Simulation summary

A (11-20) slab of LuScO2 [#166] (5.2 Å thin film) was studied in r2SCAN+rVV10, where its surface energy equals 1.47 J/m².
The neutral point defect V_Zr in ZrPd2Si2 [#139] (simulation box of 25 atoms) was studied in DFT (r2SCAN), where its density of states within about 0.4 eV of the Fermi level equals 0.527 states/eV per atom.
Within PET-OMat-S (machine-learned potential), Ga2Al2PSb2As [Pmm2] is found to have a longitudinal speed of sound in a polycrystal of 4.825 km/s, a transverse speed of sound in a polycrystal of 2.787 km/s and an elastic Debye temperature of 310.9 K.
Within DFT (r2SCAN), the point defect Bi_Se (site 2 of 3) in SnPSe3 [#14] (1/24 substitution) is found to have a substitution energy of 1.32 eV.
The point defect Se_As (site 2 of 2) in ordered InP0.5As0.25Sb0.25 [#8] (1/4 substitution) was studied in PET-OMat-S (machine-learned potential), where its substitution energy equals -0.48 eV.
Hf substituting for Sc in Sc2Ru3Ni [R-3m] (1 in 8) was studied in AM05, where its density of states within about 0.4 eV of the Fermi level equals 0.892 states/eV per atom.
Within DFT (r2SCAN), Mg2Hf2Ti [#139] is found to have a density of states within about 0.4 eV of the Fermi level of 0.715 states/eV per atom.
Within r2SCAN+D3(BJ)-ATM+SOC, the (110) surface of TaCu5 [P4/mmm] (3.8 Å film) is found to have a work function of 4.42 eV.
A (110) slab of La3PdZn [#12] (10.4 Å thin film) was studied in hybrid DFT (HSE06), where its density of states within about 0.2 eV of the Fermi level equals 0.697 states/eV per atom.
Within rev-vdW-DF2, a (10-10) slab of Pd7Cu4Ga [#164] (3.7 Å thin film) is found to have a work function of 4.88 eV.
The (110) surface of Sc2RuPd [P4/mmm] (9.1 Å film) was studied in DFT (r2SCAN), where its density of states within about 0.2 eV of the Fermi level equals 0.621 states/eV per atom.
Within DFT (r2SCAN), a (10-11) slab of RhPt4 [#166] (4.8 Å thin film) is found to have a density of states within about 0.2 eV of the Fermi level of 1.601 states/eV per atom.
Within hybrid DFT (HSE06), HfPTe [#71] (remark: doubtful: it includes the strain energy of another functional's geometry) is found to have a formation energy of -0.98 eV per atom.
Within hybrid DFT (HSE06), the neutral point defect N_i in Ac2NOCl [#156] (simulation box of 30 atoms) is found to have a calculated gap between filled and empty levels of 1.380 eV, a net spin moment of the cell of 1 μB and a largest spin moment on one atom of 0.244 μB.
Within hybrid DFT (HSE06), a (100) slab of CaMnF6 [#12] (3.9 Å thin film) (remark: doubtful: the result may have an error that comes from the set-up or the analysis) is found to have a largest spin moment on one atom of 2.597 μB.
Within DFT (r2SCAN), a (100) slab of nickel monotelluride [#87] (13.6 Å thin film) is found to have a work function of 4.58 eV.